Calculated properties

compound  system  theory  remark  result
La on Hf's site in a stack of monoclinic HfO2(010) between TiN(001) electrodes with 7.5 more O per nm²  5.7 Å from the electrode's outer plane at interface 1, in the monoclinic HfO2, at a site bonded to 7 O, 9.4×10¹³ per cm²  LAK  one site in one model  charge state of the defect when the electrode sets the Fermi level -1 e; defect-to-electrode electron transfer (Bader charge analysis) -0.33; Bader partial charge of La 2.15 e
Cl on O's site in a stack of amorphous HfO2 and amorphous SiO2 between TiN(001) electrodes with 1.7 more O per nm²  11.3 Å from the electrode's outer plane at interface 1 (with the amorphous HfO2) and 0.9 Å from the boundary between the oxides, in the amorphous HfO2, at a site bonded to 3 Hf, 8.6×10¹³ per cm²  r2SCAN  one site in one model  charge state of the defect when the electrode sets the Fermi level 1 e; defect-to-electrode electron transfer (Bader charge analysis) 0.41; Bader partial charge of Cl -0.74 e; distance from the Cl atom to its nearest bonded neighbour, Hf 2.610 angstrom